Computed values

| crystal | symmetry | case | theory | remark | result |
|---|---|---|---|---|---|
| Si | - | hydrogen–iron defect pair (H(i)–Fe(i)), total magnetic moment 2 μB for q = +1 and 3 μB for q = 0, metastable configuration at q = 0 | HSE06 + one-dimensional multiphonon theory | one vibration describes it poorly; from an extrapolated curve; near or past the s-wave limit, so it only shows fast capture; such values missed their lab check badly, and real capture can be far faster | direct multiphonon capture cross-section at 300 K (electron capture at charge +1) 3.3e-13 cm²; direct multiphonon capture cross-section at 150 K (electron capture at charge +1) 7.3e-13 cm²; direct multiphonon capture cross-section at 450 K (electron capture at charge +1) 2e-13 cm²; direct multiphonon capture coefficient at 300 K (electron capture at charge +1) 6.9e-06 cm³/s; activation energy of the capture cross-section near 300 K (electron capture at charge +1) -0.03 eV |
| GaN | - | vacancy–manganese defect pair (Va(Ga)–Mn(Ga)), M_tot = 1 μ_B at q = +2, M_tot = 2 μ_B at q = +1 | r2SCAN + one-dimensional multiphonon theory with HSE06 coupling | the spin is unsure; may be a broken-symmetry spin state; such values missed their lab check badly, and real capture can be far faster | direct multiphonon capture cross-section at 300 K (hole capture at charge +1) 1.1e-19 cm² |
| monoclinic HfO2 | P21/c | Li on Hf's site, net spin 1 μB at charge 0 and 0 μB at charge -1 | HISS + one-dimensional multiphonon theory with HSE06 coupling | the host also self-traps holes; from an extrapolated curve; near or past the s-wave limit, so it only shows fast capture; such values missed their lab check badly, and real capture can be far faster | direct multiphonon capture cross-section at 300 K (hole capture at charge -1) 8.3e-13 cm² |
| 4H-SiC | - | copper on the silicon site (Cu(Si)), at the h site of Si, total magnetic moment 3 μ_B for q = 0 and 2 μ_B for q = -1 | r2SCAN + one-dimensional multiphonon theory with HSE06 coupling | from an extrapolated curve; other routes probably dominate; such values missed their lab check badly, and real capture can be far faster | direct multiphonon capture cross-section at 300 K (electron capture at charge 0) 1e-23 cm² |
| β-Si3N4 | - | germanium on the nitrogen site (Ge(N)), N site in a shell of 3 Si, mean radius 1.74 Å, charge states +3 and +2 with net moments of 0 μB and 1 μB respectively, the +2 state being metastable | HISS + one-dimensional multiphonon theory with HSE06 coupling | it has rearranged away from the named sites; one charge is never the lowest (negative U); the repulsion is overstated; such values missed their lab check badly, and real capture can be far faster | direct multiphonon capture cross-section at 300 K (hole capture at charge +2) 3.2e-22 cm² |
| InGaZnO4 | P2/m | osmium on the gallium site (Os(Ga)), cation-ordered structure, total magnetic moment 2 μB for q = +1 and 3 μB for q = 0 | HISS + one-dimensional multiphonon theory with HSE06 coupling | a lower electronic state was found; such values missed their lab check badly, and real capture can be far faster | direct multiphonon capture cross-section at 300 K (hole capture at charge 0) 1.6e-24 cm² |